| formula | case | method | remark | log10 of the net rate per site in s⁻¹ at 150 °C, ignoring competing reactions | log10 of the net rate per site in s⁻¹ at 250 °C, ignoring competing reactions | log10 of the net rate per site in s⁻¹ at 350 °C, ignoring competing reactions |
|---|---|---|---|---|---|---|
| a-SiO2 slab with 4.1 surface OH per nm² | reaction [CHO2]* + HfCl4 → Cl* + [CHO2]HfCl3 at a full inhibitor layer of HCOOH (bound by HCOOH + OH* → CHO2* + H2O; 4.1 per nm²), 10 Pa gas pressure, 1.45 nm² cell | transition-state theory on HSE06-D3(BJ)//r2SCAN+rVV10 | not checked against measurements; from a constrained structure, not a true saddle; one patch of a glass that a learned potential made; the slab has a lower form; with estimated vibrations | -3.9 | -2.1 | -1.9 |